We ran RPBE//rev-vdW-DF2 on cleavage of chlorine from surface-bound AlCl₂F, with AlClF and Cl both staying adsorbed, on Ni₂Al₃(101̄1) terminated by aluminum (remark: this method puts whole depositions too far uphill) and found that its ΔEr (each adsorbed species calculated separately) is 0.04 eV. When a substitutional La impurity at the Hf site paired with Cu in an interstitial position (La_Hf–Cuᵢ) in baddeleyite-type hafnium oxide (spin state with total moment 1 μB for defect charge +1 and 0 μB for defect charge 0) is calculated with HISS (remark: one vibration describes it poorly; the host also self-traps holes; such values missed their lab check), the PL band width W(0 K) for hole capture by the 0 state is 0.48 eV. We ran r2SCAN meta-GGA on an O atom (bonded to 2 In and 2 Ga; 2.40 Å from the defect) at an O vacancy holding one H (charge -1; as H on metal; the missing O was bonded to 1 In and 2 Ga; nearest metals Ga at 1.8 Å, Ga at 2.0 Å, In at 2.4 Å, Ga at 2.8 Å and In at 3.1 Å) in a-InGaO (In:Ga = 2:1) (remark: not checked against measurements; a learned potential made the glass; it may ionize in a larger cell; metals trap two of the electrons, and in HSE06 such forms are almost never as stable as charge +1; without the cell's charged background, about 0.2 eV higher per unit of positive charge; with the core hole its sign may differ) and found that its initial-state O 1s core-level binding energy shift relative to the O average in the defect-free film is 0.16 eV and its initial-state O 1s core-level shift (CLS) from the same atom's binding energy in the pristine structure is -0.27 eV. We ran HSE06 hybrid DFT on a substitutional F impurity at the O site paired with a substitutional Ge impurity at the La site (F_O–Ge_La) in A-lanthanum oxide (charge +1, spin 1/2, on the O site with 6 La at a mean 2.73 Å, about Cs symmetry, nucleus: O with 1 Ge at 1.93 Å and 3 La at 2.50 to 2.58 Å, 1.93 Å from the atom with the most spin, mean of 2 alike) (remark: this charge is never the stable one) and found that its isotropic hyperfine interaction with the oxygen-17 nucleus is -105 MHz, its anisotropic ¹⁷O hyperfine coupling constant b (A∥ = a + 2b) is -20.4 MHz, its ¹⁷O nuclear quadrupole coupling e²Qq/h is -4.61 MHz, its EFG asymmetry parameter η is 0.07, its integrated spin magnetization in the atom's Voronoi volume is 0.141 electrons and its l = 0 projected spin population in the atom's PAW sphere is 0.012 electrons. We ran harmonic transition-state theory on RPBE//rev-vdW-DF2 on the C54-TiSi₂(111) surface step TiCl₄(a) → TiCl₃(a) + Cl(a) (Si-terminated, 8.8 CH₃/nm² preadsorbed) (simulation cell of 1.36 nm² in the surface plane) (remark: the surface itself rearranges; may include a further rebuilding of the surface; may be too fast, as any rise to the separated fragments isn't counted) and found that its log10 of the reactive sticking probability at 300 °C, assuming no blocking by the layer is -26.3. When the electron-induced loss of a singly charged chlorine cation from gas-phase (SiCl₃)₂O leaving neutral SiCl₃OSiCl₂ and 2 free electrons (parent molecule: hexachlorodisiloxane) is calculated with CCSD(T)//ωB97X-D3(BJ) (remark: not checked against measurements), the thermochemical onset at 0 K is 17.72 eV. We ran rev-vdW-DF2//r2SCAN+rVV10 on α-quartz SiO2(10-10) with 7.6 vicinal silanols per nm², after adsorbing 3.1 HF per nm² (lateral cell area of 1.31 nm²) and found that its change in the vacuum level from the unmodified surface, with potentials aligned deep in the slab is -0.33 eV. When the gas-phase reaction SiH₂I₂ + CH₃SH → SiH₂ISCH₃ + HI is calculated with ωB97M-V//ωB97X-D3(BJ), the κ_Eck at 100 °C for the highest-lying TS is 1, the κ_Eck at 200 °C for the highest-lying TS is 1, the κ_Eck at 300 °C for the highest-lying TS is 1 and the κ_Eck at 400 °C for the highest-lying TS is 1. When a substitutional Se impurity at the As site paired with H in an interstitial position (Se_As–Hᵢ) in cubic gallium arsenide (ground-state configuration in each charge state) is calculated with r2SCAN meta-GGA (remark: the pair may not be bound), the P_min (q = +2, EF at VBM), lowest principal value of the elastic dipole tensor Pij (P > 0 for expansion) is 6.9 eV, the P2 (principal elastic dipole components ordered P1 ≤ P2 ≤ P3, positive = expansive), q = +2, EF = E_VBM is 7.4 eV and the highest principal component of the elastic dipole tensor, P_max (charge state +2, Fermi level at the valence band maximum, positive for expansion of the host) is 11.0 eV. When a bilayer of α-In2Se3-type Ga2Te3 (fourfold side down) in AbBcA BcCaB stacking (sites labeled bottom to top, uppercase for anions and lowercase for cations) is calculated with rev-vdW-DF2 (remark: not checked against measurements; rough, as the gap is nearly or fully closed; a layer's own planes slip at some shifts, so it may keep its form only by symmetry), the valence band maximum with respect to the top-surface vacuum level is -5.273 eV and the E_CBM w.r.t. the vacuum above the top surface is -5.336 eV. We ran transition-state theory on HSE06-D3(BJ)//r2SCAN+rVV10 with a ωB97M-V cluster correction on the etch step H2O2(g) → H2O (near the surface, with no covalent bond to it) + O (on the site's neighbour Si and a further Si), with the surface's Si-Si parted (the first reaction of H2O2 near the C-Si back bond of (*Si)2(*SiH)CH; C in place of the reacting Si atom) on Si(100)-(2×1), with one H on each dimer atom (1.18 nm² cell) (remark: r2SCAN+rVV10 missed its lab check on barriers; another bond may react more easily) and found that its log₁₀ of the barrier-crossing rate (s⁻¹ per free site) from the gas phase at 25 °C and 1 Torr is -9.0, its log₁₀ of the barrier-crossing rate (s⁻¹ per free site) from the gas phase at 250 °C and 1 Torr is -4.0, its log₁₀ of the barrier-crossing rate (s⁻¹ per free site) from the gas phase at 600 °C and 1 Torr is -1.2, its log₁₀ of the surface reaction rate constant k (s⁻¹) from the adsorbed state at 25 °C is -4.5, its log₁₀ of the surface reaction rate constant k (s⁻¹) from the adsorbed state at 250 °C is 2.6 and its log₁₀ of the surface reaction rate constant k (s⁻¹) from the adsorbed state at 600 °C is 6.4. We ran harmonic transition-state theory on RPBE//rev-vdW-DF2 on O₃* → O₂* + O* on Ru(0001) at a MeCp precoverage of 1.9 nm⁻² (simulation cell of 1.59 nm² in the surface plane) (remark: an adsorbed state may be short-lived; no saddle, as the path falls straight to the products; may be too fast, as any rise to the separated fragments isn't counted; a reactant or product has no intact minimum) and found that its common logarithm of the rate constant of the back reaction in s⁻¹ per site, at 300 °C and unit coverages is -12.6.